r²SCAN run on CrCu5Pt6 (#71) finished: bulk modulus B = 213 GPa
r²SCAN run on Sc3Hf2Al3 (Immm) finished: bulk modulus B = 89 GPa
r²SCAN run on La2Pd2Si (#71) finished: bulk modulus B = 93 GPa
r2SCAN+U run on U2(C2O4)F6·2H2O (#15) finished: bulk modulus B = 53 GPa
r²SCAN run on AsBa2OPZn2 (#8) finished: bulk modulus B = 58 GPa
r2SCAN+rVV10 run on AlAu2Ba6 (#69) finished: bulk modulus B = 18 GPa
r²SCAN run on InLa2Pd6 (#164) finished: bulk modulus B = 105 GPa
r2SCAN+rVV10 run on As3La4S (#65) finished: bulk modulus B = 75 GPa
r²SCAN run on K3Ti(O2)2F3 (Cmcm) finished: bulk modulus B = 40 GPa
r²SCAN run on Mg2SSe (#166) finished: bulk modulus B = 72 GPa
r²SCAN run on AuMg4Pt3 (#123) finished: bulk modulus B = 123 GPa
r²SCAN run on Y4AsPS2 (P2/m) finished: bulk modulus B = 90 GPa
r²SCAN run on FeIr6Ni (#123) finished: bulk modulus B = 310 GPa
r²SCAN run on P4SiSr3 (#62) finished: bulk modulus B = 48 GPa
r²SCAN run on Cu3(AsO4)2 (P-1) finished: bulk modulus B = 68 GPa
r²SCAN run on Ca4SbSn (#123) finished: bulk modulus B = 36 GPa